DFT results

With r2SCAN+rVV10, we obtain for AlNbO4 (space group Cmc21, No. 36) a volume of 12 Å³/atom.

Calculations on SnPtS4 (space group P2/m, No. 10) with PET-MAD-S 1.6+D3(BJ) (machine-learned potential) yield a volume of 21 Å³/atom.